First-principles data

r²SCAN gives MnAlSn [P4/nmm] a bulk elastic modulus of 69 GPa.
r²SCAN gives Co7V [Fm-3m, #225] a bulk elastic modulus of 179 GPa.
r²SCAN gives InZr2S4 [P2/m] a spectral width of the transparent region above the lowest plasmon frequency of 0.00 eV, a width of the hyperbolic energy window of 0.45 eV, a C*ab of 11, a CIELAB L* of 60, a color coordinate a* of -2 and a CIE 1976 colour parameter b* of -11.
r2SCANh predicts that Ga2SiS [I-42d, #122] has a calculated E_gap of 2.20 eV.
r²SCAN predicts that PbAu10Ba [I41/amd, #141] has a G-modulus of 15 GPa and a Young's modulus (Y) of 42 GPa.
r²SCAN predicts that OsYB2 [Pnma, #62] has a density of 10.03 g cm⁻³, a decomposition energy (negative if stable) of -5 meV per atom, a crystal binding energy relative to isolated atoms of 6.78 eV atom⁻¹ and an electronic density of states at the Fermi level N(EF) of 0.36 per eV per atom.
r²SCAN gives Ni8Pd3As4 [Fm-3m] a bulk elastic modulus of 192 GPa.
r²SCAN gives a (111) slab of PbGe3 [P-4m2, #115] a vacuum work function of 3.95 eV.
HSE predicts that Y2O4 [C2/m, #12] has a position of the strongest Raman peak above 50 cm⁻¹ (HSE06) of 989 1/cm, a Raman scattering efficiency of the strongest peak above 50 cm⁻¹ (HSE06) of 168.6 10⁻⁹ per cm and steradian, a sum of HSE06 scattering efficiencies of all Raman peaks above 50 cm⁻¹ excluding longitudinal optical phonons of 429.2 10⁻⁹ per cm and steradian, a fraction of the total integrated Raman intensity in the strongest peak (HSE06) of 39 % and a highest Γ-point phonon frequency without LO–TO splitting (HSE06) of 989 1/cm.
r2SCAN, from the optical spectrum gives La7Pb3O2 [Cmmm] a plasma frequency of the conduction electrons of 3.18 eV.
Boltzmann equation in r2SCAN, with Pt's mass set to 58.7 predicts that yttrium platinum antimonide [F-43m, #216] (temperature: 300, mass of: Pt, mass: 58.7) has a Tr(κph)/3 at T = 300 K from the phonon Boltzmann equation at the r2SCAN level, with one atomic species assigned a different mass of 8.13 W m-1 K-1, a largest principal value of the r2SCAN BTE lattice thermal conductivity tensor at 300 K with the mass of one element artificially altered of 8.13 W m-1 K-1, a lowest directional κL at 300 K (r2SCAN, phonon BTE, mass of one element altered) of 8.13 W m-1 K-1, a lattice thermal conductivity anisotropy κ_max/κ_min at 300 K with one element's mass changed (BTE, r2SCAN) of 1.00, a mean phonon thermal conductivity of the isotopically pure crystal at 300 K from the Boltzmann transport equation in r2SCAN, with the mass of one element altered of 8.16 W m-1 K-1 and a mean relative phonon linewidth at 300 K (BTE, r2SCAN, one element's mass changed) of 1.14 %.
r²SCAN gives InBi3O6 [R-3, #148] a G-modulus of 32 GPa and a Young's modulus (Y) of 84 GPa.
r²SCAN predicts that NiFe3P4 [Pm, #6] has a formation energy of -0.43 eV atom⁻¹.
Boltzmann equation in the hybrid HSE06 gives ordered Mg0.2Hg0.8Te [I-4, #82] (temperature: 300) an average lattice thermal conductivity at 300 K from the Boltzmann transport equation (HSE06) of 0.99 W m-1 K-1, a smallest eigenvalue of the HSE06 κl tensor at 300 K of 0.96 W m-1 K-1, a ratio of κL along the most conductive direction to that along the least conductive at 300 K (Boltzmann transport, HSE06) of 1.05, a phonon ⟨Γ/ω⟩ at 300 K (HSE06, BTE) of 6.61 % and a HSE06 BTE fraction of phonon thermal conductivity arising from intermode tunneling at 300 K of 8.89 %.
r²SCAN predicts that CrV5 [Cmmm, #65] has a width of the hyperbolic energy window of 0.00 eV, a C*ab of 1, a CIELAB L* of 78, a color coordinate a* of -1, a CIE 1976 colour parameter b* of 1 and a minimum plasma energy over polarizations of 5.87 eV.
r2SCAN+U gives W2Mg4O9 [C2/c, #15] a G-modulus of 77 GPa and a Young's modulus (Y) of 198 GPa.